At the r2SCAN level, H at an interstitial site in low-density amorphous InGaZnO₄, ρ = 4.75 g cm⁻³ (-1 charge state, OH with O bonded to Zn×2 (1.98/2.10 Å) and In (2.54 Å), d(H···O) = 3.04 Å to the next O) (remark: a learned potential made the glass; this method's wavenumbers just missed their lab check) shows a harmonic O-H stretch wavenumber of 3761 cm-1, a O-H bond length of 0.966 Å and a Bader charge of H of 0.59 e.